Computed values

r2SCAN+rVV10 gives the reaction Al-O + H2O → Al-OH + H-O of one molecule with one Al-O bond in amorphous Zr2Al2O7 (mean over 3 typical bonds) (remark: this method missed its lab check on reaction energies; a learned potential made the glass; the search is unsure in glasses with a metal; many such bonds gave no path; at some sites the attacked bond doesn't fully break) a reaction energy ΔE referenced to the isolated molecule and the bare glass, negative if favorable of 0.62 eV.
HSE06 on r2SCAN+rVV10 geometries gives t-phase Hf0.5Zr0.5O2 (P42/nmc) with 3.12% Cd (cation-site basis) and 1.56% compensating O vacancies (O-site basis) (zero stress, one Zr16Hf15CdO63 special quasirandom structure (SQS)) (remark: not checked against measurements) a highest occupied energy level vs. that of the polar Pca2_1 polymorph, aligned on the anions of -0.04 eV and a conduction band edge relative to that of the polar Pca21 phase, with levels aligned at the anions of 0.48 eV.